Calculated properties

We ran DFT-HSE06 on RuZn3 (Pmmm) and found that its density of electronic states g(E) within roughly 0.2 eV on either side of the Fermi level is 0.442 states/eV per atom and its average band velocity magnitude at E_F is 6.062 10⁵ m/s.

We ran DFT-HSE06 on MgHf2C (R-3m) and found that its density of electronic states g(E) within roughly 0.2 eV on either side of the Fermi level is 0.359 states/eV per atom and its average band velocity magnitude at E_F is 4.526 10⁵ m/s.

We ran optB86b-vdW on PdIn4Sb (C2/m) and found that its density of electronic states g(E) within roughly 0.2 eV on either side of the Fermi level is 0.435 states/eV per atom.

We ran BLYP on Y3Au2Ga (P4/mmm) and found that its density of electronic states g(E) within roughly 0.2 eV on either side of the Fermi level is 0.653 states/eV per atom.

We ran DFT-PBEsol on La2AsTe (R3m) and found that its density of electronic states g(E) within roughly 0.2 eV on either side of the Fermi level is 0.671 states/eV per atom, its average band velocity magnitude at E_F is 3.072 10⁵ m/s, its isotropic shear modulus μ (Hill approximation) is 32.45 GPa, its polycrystalline Young's modulus (Hill) is 83.29 GPa, its second-order elastic constant C11 is 92.49 GPa and its second-order elastic constant C12 is 41.68 GPa.

When Sb3Ga2N4As (R3m) (on the lattice of In3Ga2N4As) is calculated with PBEsol+D3(BJ) (remark: doubtful), the density of electronic states g(E) within roughly 0.2 eV on either side of the Fermi level is 0.225 states/eV per atom.

We ran DFT-HSE06 on TaIr2Cu (I4/mmm) (+1.6% biaxial strain in the (001) plane) and found that its density of electronic states g(E) within roughly 0.2 eV on either side of the Fermi level is 0.291 states/eV per atom, its average band velocity magnitude at E_F is 8.317 10⁵ m/s, its E_strain is 4.117 meV/atom and its average in-plane stress (tensile positive) is 2.686 GPa.

When Cu3AsSe4 (I-42m) (+4.5% shear strain between [110] and [001]) is calculated with optB88-vdW, the density of electronic states g(E) within roughly 0.2 eV on either side of the Fermi level is 0.330 states/eV per atom.

We ran TPSS on AuB (I4/mmm) (on the lattice of PtB) and found that its density of electronic states g(E) within roughly 0.2 eV on either side of the Fermi level is 0.435 states/eV per atom and its average band velocity magnitude at E_F is 6.744 10⁵ m/s.

We ran DFT-r2SCAN on layered perovskite Sr2VO4 and found that its density of electronic states g(E) within roughly 0.2 eV on either side of the Fermi level is 0.289 states/eV per atom, its spin polarization near E_F is 97.73 % and its largest single-site spin moment (m_max) is 0.858 Bohr magnetons.

We ran MS2 on Ba2Ni3 (P-3m1) (remark: doubtful) and found that its density of electronic states g(E) within roughly 0.2 eV on either side of the Fermi level is 0.894 states/eV per atom.

We ran SCAN on TaNb2TiN4 (P3m1) and found that its density of electronic states g(E) within roughly 0.2 eV on either side of the Fermi level is 0.333 states/eV per atom.

When CaRh2GaSi (I4mm) (at 15 GPa) is calculated with HISS+SOC, the density of electronic states g(E) within roughly 0.2 eV on either side of the Fermi level is 0.280 states/eV per atom.

We ran DFT (LDA) on V6PtGa (Pm-3) (remark: doubtful) and found that its density of electronic states g(E) within roughly 0.2 eV on either side of the Fermi level is 1.443 states/eV per atom.

We ran DFT-HSE06 on BaPt3B2 (P6/mmm) and found that its density of electronic states g(E) within roughly 0.2 eV on either side of the Fermi level is 0.304 states/eV per atom.

Measurements on unstrained CrS (C2/c) find an ordered moment of 3.4 μB (for Cr, 77 K). We ran DFT-r2SCAN on CrS (chromium(II) sulfide) (P63/mmc) (on the lattice of CrSe) and found that its density of electronic states g(E) within roughly 0.2 eV on either side of the Fermi level is 0.440 states/eV per atom, its average band velocity magnitude at E_F is 2.819 10⁵ m/s, its spin polarization near E_F is 100 % and its largest single-site spin moment (m_max) is 3.869 Bohr magnetons.

In experiments on unstrained CoSi2 (Fm-3m), the plasma energy is 5.8 eV (optical). When CaF2-type cobalt disilicide (+2% biaxial strain in the (001) plane) is calculated with AM05, the density of electronic states g(E) within roughly 0.2 eV on either side of the Fermi level is 0.350 states/eV per atom, the average band velocity magnitude at E_F is 7.291 10⁵ m/s, the isotropically averaged Drude plasma energy is 6.367 eV, the intraband plasma frequency ω_p (E ∥ ab) is 6.471 eV, the Drude plasma energy ħω_p along the c axis is 6.154 eV and the direction-averaged resistivity scaling figure of merit (ρ_0λ) is 9.320 10⁻¹⁶ Ω m².

When Y3Zr2N4 (P-3m1) is calculated with DFT (LDA), the density of electronic states g(E) within roughly 0.2 eV on either side of the Fermi level is 0.444 states/eV per atom.

We ran HLE17 on Ti6Ga2C (Fm-3m) and found that its density of electronic states g(E) within roughly 0.2 eV on either side of the Fermi level is 0.546 states/eV per atom, its spin polarization near E_F is -15.87 % and its largest single-site spin moment (m_max) is 0.911 Bohr magnetons.

We ran MS-B86bl on Ti2AlN (R-3m) and found that its density of electronic states g(E) within roughly 0.2 eV on either side of the Fermi level is 0.443 states/eV per atom and its average band velocity magnitude at E_F is 3.512 10⁵ m/s.

When Ti2TaVGe2 (P-4m2) is calculated with DFT-HSE06, the density of electronic states g(E) within roughly 0.2 eV on either side of the Fermi level is 0.455 states/eV per atom.

We ran AM05 on Mn2Co3In (Cmmm) and found that its density of electronic states g(E) within roughly 0.2 eV on either side of the Fermi level is 0.898 states/eV per atom, its spin polarization near E_F is 23.44 % and its largest single-site spin moment (m_max) is 3.024 Bohr magnetons.

When WPtAg (P4/nmm) (+2.4% biaxial strain in the (001) plane) is calculated with DFT-r2SCAN, the density of electronic states g(E) within roughly 0.2 eV on either side of the Fermi level is 0.397 states/eV per atom, the E_strain is 20.25 meV/atom and the average in-plane stress (tensile positive) is 7.848 GPa.

When La2Ru3Pt (R-3m) (on the lattice of La2Ru3Co) is calculated with DFT-PBEsol, the density of electronic states g(E) within roughly 0.2 eV on either side of the Fermi level is 0.752 states/eV per atom.